CoPdNi₃ (space group Imm2) by DFT-PBEsol → cell volume per atom 11.3 Å^3/atom
monoclinic Y₂O₃ (space group C2/m), +4.5% (010) biaxial strain, out-of-plane dimension fixed by DFT-r2SCAN → m_h* (harmonic average over directions) 1.339 m0, elastic strain energy 53.82 meV/atom, average of the two in-plane principal stresses (tension taken as positive) 12.97 GPa